Calculated properties

* Si₄TiZr (Amm2), neutral Zr-on-Ti antisite, simulation box of 30 atoms: PBE density of states within about 0.4 eV of the Fermi level 0.275 states/eV per atom
* B₄IrMn (Pmm2): PBE volume 8.6 Å³ per atom
* Al₂AsGa₃Sb₄ (Imm2): PBEsol volume 27.5 Å³ per atom
* SSeSn (P2₁/m), 2D form, 1L: LDA (remark: doubtful) mean electron effective mass 0.33 electron masses
* rock-salt magnesium oxide: HSE06@PBE computed widest gap near the Fermi level 6.635 eV, computed gap between filled and empty levels 6.635 eV [lab value: band gap = 7.5 eV (rocksalt, direct)]
* titanium, (0001)-cut slab, t ≈ 12 Å, outermost Ti atoms replaced with Ta: PBEsol density of states within about 0.2 eV of the Fermi level 1.629 states/eV per atom
* Mo₅Ti₂ (Fmmm), Ta dopant on a Mo site (next to 6 Mo and 2 Ti), 5% Ta doping: PBEsol lattice constant a 3.131 Å, lattice constant b 4.510 Å, lattice constant c 30.65 Å, mean distance from the doped site to its 8 nearest neighbours 2.754 Å, change in volume per atom 0.623 %
* B₄CrTi (P6/mmm), Hf dopant on a Ti site, substitution level 1/4: SevenNet-0 (machine-learned potential) substitution energy 0.54 eV